According to r2SCAN, Al3VO7 (R3m) has a net spin moment of 0.00 μ_B/atom.

At the r2SCAN level, LuHfInN (P6_3mc, no. 186) shows a r2SCAN electron-phonon resistivity at room temperature in the lowest-resistivity direction of 10.44 μΩ·cm, a maximum-to-minimum directional resistivity ratio from the r²SCAN functional of 15.08, a phonon contribution to the resistivity at 77 K (Ziman formula, r2SCAN meta-GGA) of 2.18 μΩ·cm, a phonon-limited (1/ρ)(dρ/dT) at room temperature from r2SCAN of 0.392 % per K, an electron transport lifetime τtr at room temperature (Drude model, r2SCAN) of 20.4 fs and a r2SCAN plasma frequency of 3.98 eV.